Calculated properties

With optB88-vdW, we obtain for ordered Nb3Al0.5In0.5 in Pm-3, #200 a density of states N(E) averaged over approximately EF ± 0.4 eV of 1.282 states/eV per atom. With LDA, we obtain for an Ag_Pb[0] center in Pb2Ag5O6 in P-31m, #162 (26-atom host supercell) a density of states N(E) averaged over approximately EF ± 0.4 eV of 0.242 states/eV per atom. With PBEsol, we obtain for a Cd_Pd center (11-fold site) in Pd3Pt3GeSi2 in Amm2, #38 (x_Cd = 11.1%) a density of states N(E) averaged over approximately EF ± 0.4 eV of 0.152 states/eV per atom. Calculations on P substituting for S in NbWS2Se2 in P-6m2 (1 in 8) with rev-vdW-DF2 yield a density of states N(E) averaged over approximately EF ± 0.4 eV of 0.495 states/eV per atom. Calculations on Al3Pt2 in P-3m1, #164 (at a (0001) biaxial strain of -0.8%) with r2SCAN yield a density of states N(E) averaged over approximately EF ± 0.4 eV of 0.174 states/eV per atom. With r²SCAN+rVV10, we obtain for a Hf_Ta center (8-fold site) in Ta2Se in P4/nmm, #129 (1 in every 16 substituted) a density of states N(E) averaged over approximately EF ± 0.4 eV of 0.453 states/eV per atom. With PBEsol, we obtain for a Zr_Hf center in Fe2Hf in Fd-3m, #227 (x_Zr = 25%) a density of states N(E) averaged over approximately EF ± 0.4 eV of 0.845 states/eV per atom, an electron spin polarization in an energy window around EF of -10.13 %, a total spin magnetic moment of the cell of 12.4 μ_B and a highest spin moment of any atom of 1.816 μ_B. With GFN1-xTB (tight binding), we obtain for MoNbSSe3 in P3m1, #156 (remark: doubtful: it relaxed to a cell whose proportions differ from the given one's by over 8%) a density of states N(E) averaged over approximately EF ± 0.4 eV of 0.557 states/eV per atom. Calculations on NiB in Pnma with PBEsol yield a density of states N(E) averaged over approximately EF ± 0.4 eV of 0.407 states/eV per atom. With MS2, we obtain for a B_C center (site 1 of 2) in Si4C3Ge in Amm2, #38 (x_B = 16.7%) a density of states N(E) averaged over approximately EF ± 0.4 eV of 0.088 states/eV per atom. With PBEsol, we obtain for a Hf_Zr center (next to 3 N) in Al2Zr4CN in P-3m1, #164 (1 in every 16 substituted) a density of states N(E) averaged over approximately EF ± 0.4 eV of 0.377 states/eV per atom. Calculations on Sn4As3 in R-3m with optB88-vdW yield a density of states N(E) averaged over approximately EF ± 0.4 eV of 0.326 states/eV per atom. Calculations on AlMoB MAB phase with PBE yield a density of states N(E) averaged over approximately EF ± 0.4 eV of 0.228 states/eV per atom. Calculations on an Ir_Ru center in Ru in Fm-3m, #225 (1 in every 27 substituted) with PBEsol yield a density of states N(E) averaged over approximately EF ± 0.4 eV of 0.994 states/eV per atom. Calculations on WZrSi in P-62m, #189 with r2SCAN (remark: doubtful) yield a density of states N(E) averaged over approximately EF ± 0.4 eV of 0.801 states/eV per atom. With PW91, we obtain for a neutral La vacancy in LaB4C2 in P4/mmm (28-atom cell) a density of states N(E) averaged over approximately EF ± 0.4 eV of 0.245 states/eV per atom. Calculations on a Ga_Si center in beta-tin Si in I4_1/amd, #141 (1 in every 32 substituted) with PBEsol yield a density of states N(E) averaged over approximately EF ± 0.4 eV of 0.371 states/eV per atom. Calculations on NbHfN2 in P3m1, #156 with RPBE yield a density of states N(E) averaged over approximately EF ± 0.4 eV of 0.351 states/eV per atom. Calculations on MoRu3 in P63/mmc with LDA yield a density of states N(E) averaged over approximately EF ± 0.4 eV of 0.939 states/eV per atom. Calculations on a Va_Cu[0] center (next to 3 S) in FeCu2SSe2 in P3m1, #156 (36-atom host supercell) with PBEsol yield a density of states N(E) averaged over approximately EF ± 0.4 eV of 0.562 states/eV per atom, an electron spin polarization in an energy window around EF of -12.68 %, a total spin magnetic moment of the cell of 10.66 μ_B and a highest spin moment of any atom of 2.550 μ_B. Calculations on HfZrTi2N2 in Cmmm with r2SCAN yield a density of states N(E) averaged over approximately EF ± 0.4 eV of 0.461 states/eV per atom. Calculations on Al substituting for Ni (next to 6 Co, 4 Fe and 2 Ni) in Fe2Co3Ni3 in Fmmm (16.7% Al) with PBEsol yield a density of states N(E) averaged over approximately EF ± 0.4 eV of 0.938 states/eV per atom, an electron spin polarization in an energy window around EF of -40.92 %, a total spin magnetic moment of the cell of 21.89 μ_B and a highest spin moment of any atom of 2.594 μ_B. With PBEsol, we obtain for ScCoSi in Pnma a density of states N(E) averaged over approximately EF ± 0.4 eV of 0.562 states/eV per atom. Calculations on InAlMg5 in C2/m, #12 with LDA yield a density of states N(E) averaged over approximately EF ± 0.4 eV of 0.350 states/eV per atom. Calculations on TaSTe in I-4m2, #119 with PBE (remark: doubtful) yield a density of states N(E) averaged over approximately EF ± 0.4 eV of 0.648 states/eV per atom. Calculations on Zr2CSn MAX phase in P63/mmc with PBEsol yield a density of states N(E) averaged over approximately EF ± 0.4 eV of 0.374 states/eV per atom. With PBE, we obtain for an O_i[0] center in TiWSi2 in Imm2, #44 (32-atom host supercell) a density of states N(E) averaged over approximately EF ± 0.4 eV of 0.495 states/eV per atom. Calculations on an Ir_Pt center in Al2CuPt in P4/mmm, #123 (x_Ir = 25%) with PBE yield a density of states N(E) averaged over approximately EF ± 0.4 eV of 0.280 states/eV per atom. With SCAN, we obtain for Ga substituting for Si (site 2 of 4) in PtPdSi2 in Cc (12.5% Ga) a density of states N(E) averaged over approximately EF ± 0.4 eV of 0.235 states/eV per atom. With PBE, we obtain for GaTi2As3 in P-6m2, #187 a density of states N(E) averaged over approximately EF ± 0.4 eV of 0.603 states/eV per atom. Calculations on Ru4Cu3Ag in R-3m with PBEsol yield a density of states N(E) averaged over approximately EF ± 0.4 eV of 1.124 states/eV per atom and a RuCu–RuAg mixing energy (R-3m endmembers as reference) of 22.49 meV per atom. Calculations on an Ag_Ru center (site 1 of 2) in ordered W0.5Mo0.5Ru3 in P-6m2, #187 (x_Ag = 8.33%) with r2SCAN yield a density of states N(E) averaged over approximately EF ± 0.4 eV of 0.791 states/eV per atom.